{"compound": "monoclinic Ca2InSbAs", "space_group": "P2_1/m", "method": "r2SCAN+rVV10", "volume per atom [Å3/atom]": 27.2}
{"compound": "hexagonal ordered TiPtGa0.5Al0.5", "space_group": "P-6m2", "method": "DFT-r2SCAN", "volume per atom [Å3/atom]": 15.3}
{"compound": "cubic HfVZn4", "space_group": "F-43m", "method": "DFT-r2SCAN", "volume per atom [Å3/atom]": 15.1}
{"compound": "trigonal BaZnMo2O8", "space_group": "P-3m1", "method": "DFT-r2SCAN", "volume per atom [Å3/atom]": 16.9}
{"compound": "monoclinic Na3ScU2N6", "space_group": "C2/m", "method": "DFT-r2SCAN", "volume per atom [Å3/atom]": 14.0}
{"compound": "rhombohedral Sc3MgIr4", "space_group": "R-3m", "method": "DFT-r2SCAN", "volume per atom [Å3/atom]": 16.1}
{"compound": "La3ScMg2", "space_group": "P4/mmm", "method": "DFT-r2SCAN", "volume per atom [Å3/atom]": 31.5}
{"compound": "CaMgTl2", "space_group": "Fm-3m", "method": "DFT-r2SCAN", "volume per atom [Å3/atom]": 25.9}